DFT results

Task: estimate the DFT (PBE) result for rhombohedral Sm<sub>3</sub>MnAu<sub>5</sub> [R-3].
Answer: length of lattice vector a 8.671 Å and c lattice constant 18.54 Å